* monoclinic HfO2 (P21/c), As_{O} center, charge 0, spin 1/2, on the O site with 3 Hf at a mean 2.08 Å, about C1 symmetry, nucleus: As with 4 Hf at 2.46 to 2.79 Å and 3 O at 2.59 to 2.79 Å, part of the defect and with the most spin: HSE06 hybrid DFT (remark: this charge is never the stable one; the isotropic part lacks core polarization; in a test radical the isotropic part was over 25% off the all-electron value) Fermi contact hyperfine constant of ⁷⁵As 34.4 MHz, ⁷⁵As anisotropic hyperfine constant b (A∥ = a + 2b) 228 MHz
* a-In–Ga–Zn–O with cation ratio In:Ga:Zn = 5:1:3, In atom (neighbours O at 2.13, 2.13, 2.17, 2.23, 2.30 and 2.51 Å; nearest metal In at 3.16 Å; 5.2 Å from the defect) at an O vacancy (charge +1; the missing O was bonded to 4 In; nearest metals In at 2.0 Å, In at 2.4 Å, In at 2.6 Å, In at 2.6 Å and Zn at 3.3 Å): LAK on r2SCAN geometries (remark: not checked against measurements; a learned potential made the glass; it may ionize in a larger cell; the isotropic part lacks core polarization) ¹¹⁵In hyperfine tensor average (A_xx + A_yy + A_zz)/3 97.0 MHz, principal ¹¹⁵In hyperfine coupling constant of least magnitude 95.0 MHz, ¹¹⁵In A-tensor principal value (middle by absolute value) 95.0 MHz, ¹¹⁵In hyperfine coupling tensor principal component (largest in magnitude) 101 MHz
* gas-phase reaction Ir(EtCp)(cod) → Ir(EtCp) + cod, cod: 1,5-cyclooctadiene: PBE0-D3(BJ) (remark: not checked against measurements) ΔH_r(T = 298 K) 501.1 kJ mol⁻¹, Δ_rS(298 K, 1 bar) 242 J/(mol K)
* a-In–Ga–Zn–O with cation ratio In:Ga:Zn = 1:1:2, O atom (bonded to 2 In and 2 Zn at 1.95 to 2.14 Å), defect-free, melt-quenched sample 1: HSE06 on r2SCAN geometries (remark: such values missed their lab check; a learned potential made the glass) ¹⁷O C_Q -2.01 MHz
* amorphous TiO2 with 4.1 OH per nm², bis(ethylcyclopentadienyl)ruthenium adsorbed, 1.46 nm² cell, gas at 10 Pa: transition-state theory on r2SCAN+rVV10 (remark: not checked against measurements; one patch of a glass that a learned potential made) log10(θ) at adsorption-desorption equilibrium for the intact molecule, 250 °C, reactions ignored -2.4
* S in the Σ = 5 (310) symmetric tilt boundary of fcc Rh, tilt axis [001], interstitial segregant, 4.38 atoms/nm² of boundary: r2SCAN + Landauer transport (remark: this method missed its lab check on pure metals' clean boundaries; the solute changed the boundary's structure; may not be converged) ΔRA relative to the clean boundary 0.122 fΩ m², areal resistance 0.646 fΩ m², mean electron reflection probability 60.5 %, Landauer–Büttiker conductance per unit area 0.9355 ×10¹⁵ S/m²
* surface decomposition of AlClF* to AlF* + Cl* on the Al termination of Al3Ta(110): rev-vdW-DF2 (remark: this method puts whole depositions too far uphill) reaction energy relative to isolated adsorbed species, without coadsorbate interactions 0.60 eV
* amorphous SiO2 with 4.1 OH per nm², trimethylindium adsorbed on a full inhibitor layer of (dimethylamino)trimethylsilane (bound by SiMe3(NMe2) + H* → SiC3H9* + C2H7N; 2.8 per nm²), less one molecule per cell,, 1.45 nm² cell: optB88-vdW//r2SCAN+rVV10 (remark: not checked against measurements; one patch of a glass that a learned potential made; the slab has a lower form) molecular adsorption energy, E(surface + molecule) − E(surface) − E(molecule) -0.76 eV